First-principles data

compound, space group, system, functional, remark, result
Ti₅NbRu₆, I4/mmm, "neutral Ti on the Ru site (next to 2 Nb and 6 Ti), 24-atom cell", r²SCAN, doubtful, "near-Fermi-level density of states (DOS, window half-width ≈ 0.4 eV) 0.433 states/eV per atom"
LiCoAs, P4/nmm, -, LDA, -, "near-Fermi-level density of states (DOS, window half-width ≈ 0.2 eV) 0.783 states/eV per atom"
(0001)-oriented trigonal YOF surface, -, 12.5 Å film, GGA-PBE, -, surface energy per unit area 1.0 J m⁻²
CdO, F-43m, "(110) surface, 7.3 Å film", HSE, -, IP 6.6 eV
Cu₃VSe₃S, R3m, -, GGA-PBE, -, directionally averaged hole effective mass (harmonic mean) 0.604 mₑ; shear modulus (VRH average) 21.65 GPa; modulus of elasticity (Hill average) 54.24 GPa; highest Γ-point phonon frequency of the simulation cell 413.6 cm^-1; excess enthalpy over a mechanical mixture of P4̄3m Cu₃VS₄ and P4̄3m Cu₃VSe₄ -1.656 meV atom⁻¹; isotropic Poisson ratio (VRH) 0.253
Hf2Pd, I4/mmm, "(100) surface, 8.2 Å film", GGA-PBEsol, -, work function 3.8 eV
TiRuO₄, P4̄2₁m, "substitutional N on the O site (next to 1 Ru and 2 Ti), 6.25% N", r²SCAN, -, "near-Fermi-level density of states (DOS, window half-width ≈ 0.4 eV) 0.483 states/eV per atom"
ZnZr2NiIn, Cmmm, -, SevenNet-l3i5 (machine-learned potential), -, formation energy per atom -0.4 eV atom⁻¹